DFT results

Pd2In(001) surface (Pnma) (16.5 Å thick) was studied in r2SCAN meta-GGA, where its average nearest-neighbor distance equals 2.718 Å, its film thickness (nucleus to nucleus) equals 15.08 Å and its minimum interatomic distance equals 2.604 Å.

Within r2SCAN meta-GGA, YSc8(110) surface (I4/mmm) (6.9 Å thick) is found to have an average nearest-neighbor distance of 3.173 Å, a film thickness (nucleus to nucleus) of 4.452 Å and a minimum interatomic distance of 3.144 Å.

Within r2SCAN meta-GGA, the (110) surface of Ag2GeSbS4 (Pmn21) (10.3 Å film) is found to have an average nearest-neighbor distance of 2.345 Å, a film thickness (nucleus to nucleus) of 10.32 Å and a minimum interatomic distance of 2.186 Å.

A film, in (101) orientation, of CdO (thickness ≈ 10 Å, Hg substituted for the outermost Cd) was studied in GGA-PBEsol, where its average nearest-neighbor distance equals 2.066 Å, its distance between the outermost atomic planes equals 8.658 Å and its distance from a substituent to the closest unsubstituted atom of the slab equals 1.987 Å.

Within GGA-PBEsol, a (101) film of Mg3AuAg2 (about 9 Å thick ({310} on the underlying cubic axes), with Li for the outermost Ag) is found to have an average nearest-neighbor distance of 2.758 Å, a distance between the outermost atomic planes of 8.882 Å and a distance from a substituent to the closest unsubstituted atom of the slab of 2.646 Å.

Within r2SCAN meta-GGA, Hg3S2Se(11-20) surface (P3m1) (8.4 Å thick) is found to have an average nearest-neighbor distance of 2.510 Å, a film thickness (nucleus to nucleus) of 7.070 Å and a minimum interatomic distance of 2.479 Å.

Within r2SCAN meta-GGA, SrScSb(100) surface (P4/nmm) (11.3 Å thick) is found to have an average nearest-neighbor distance of 3.130 Å, a film thickness (nucleus to nucleus) of 9.585 Å and a minimum interatomic distance of 2.891 Å.

The (110) surface of MgRuCoGe (F-43m) (10.4 Å film) was studied in r2SCAN meta-GGA, where its average nearest-neighbor distance equals 2.507 Å, its film thickness (nucleus to nucleus) equals 9.209 Å and its minimum interatomic distance equals 2.437 Å.

Within GGA-PBEsol, the (010) surface of LaSb2 (P21/c) (14.5 Å film) is found to have an average nearest-neighbor distance of 2.978 Å, a film thickness (nucleus to nucleus) of 12.60 Å and a minimum interatomic distance of 2.791 Å.

RbGaH (C2/m) was studied in r2SCAN meta-GGA (remark: doubtful), where its average nearest-neighbor distance equals 2.078 Å.

Ta4Nb5(100) surface (I4/mmm) (19.7 Å thick) was studied in r2SCAN meta-GGA, where its average nearest-neighbor distance equals 2.804 Å, its film thickness (nucleus to nucleus) equals 17.82 Å and its minimum interatomic distance equals 2.717 Å.

Within r2SCAN meta-GGA, Ti4Fe2As3(010) surface (Amm2) (5.5 Å thick) (remark: doubtful) is found to have an average nearest-neighbor distance of 2.516 Å, a film thickness (nucleus to nucleus) of 4.332 Å and a minimum interatomic distance of 2.454 Å.

Within r2SCAN meta-GGA, IrRh3Cu3(0001) surface (P6_3/m) (10.8 Å thick) is found to have an average nearest-neighbor distance of 2.571 Å, a film thickness (nucleus to nucleus) of 8.639 Å and a minimum interatomic distance of 2.510 Å.

Within GGA-PBEsol, Sr4Cu2Al3(010) surface (C2/m) (8.0 Å thick) is found to have an average nearest-neighbor distance of 2.747 Å, a film thickness (nucleus to nucleus) of 8.082 Å and a minimum interatomic distance of 2.383 Å.

Within r2SCAN meta-GGA, the (0001) surface of Ni3Cu2Al (P-3m1) (18.5 Å film) is found to have an average nearest-neighbor distance of 2.465 Å, a film thickness (nucleus to nucleus) of 16.75 Å and a minimum interatomic distance of 2.446 Å.

The (100) surface of BaPtGe3 (I4mm) (9.1 Å film) was studied in r2SCAN meta-GGA, where its average nearest-neighbor distance equals 2.679 Å, its film thickness (nucleus to nucleus) equals 7.103 Å and its minimum interatomic distance equals 2.435 Å.